With r²SCAN+rVV10, we obtain for NaTlBeF4 in P21/m an electron mass within layers of 0.72 m_e, an electron density of states mass of 3.1 m_e, an effective density of conduction states at 300 K of 1.3e+20 per cm³, a distance to the next conduction band of 0.11 eV, a hole mass of 2.1 m_e and a hole mass within layers of 1.6 m_e.